{"compound": "Rb2PdH6", "space_group": "Fm-3m, no. 225", "method": "MS-B86bl", "calculated largest energy gap near the Fermi level [eV]": 4.125, "calculated HOMO-LUMO gap [eV]": 4.125}